First-principles data

We ran TASK on O vacancy in the vicinity of the a-Al₂O₃/a-ZrO₂ interface (at a depth of 4.2 Å in amorphous Al₂O₃ from interface 2, 3-fold coordinated by Al) (remark: one site in one model; includes a wider rearrangement of the stack; a lower structure may be missing; the same calculation in HSE06 missed its lab check) and found that its +2/0 trap level above the valence band edge of amorphous ZrO₂ is 3.73 eV.